DFT results

When ordered Si0.5Ge0.25Sn0.25 (space group P3m1, No. 156) (at a pressure of 2 GPa) is calculated with MACE-MPA-0 (machine-learned potential) (remark: without LO-TO splitting), the highest-frequency Γ mode without LO–TO splitting is 413 1/cm. When In2AlN3 (space group P3m1, No. 156) is calculated with PBE+D3(BJ), the calculated density is 6.421 g/cm³, the avg. NN distance rNN is 2.051 Å, the a is 3.289 Å, the c-axis lattice parameter is 16.48 Å and the average nearest-neighbor distance at the 3-coordinate In site is 2.141 Å.